First-principles data

## MoSeTe, atomically thin sheet, +1.5% uniaxial strain in its plane, at right angles to a shortest lattice vector, other dimensions held
revPBE results
computed Eg: 1.16 eV

## GeBi3SbS7 (space group P3m1, No. 156)
rVV10 results
remark: without LO-TO splitting
maximum zone-center phonon frequency (no LO-TO splitting): 259 cm-1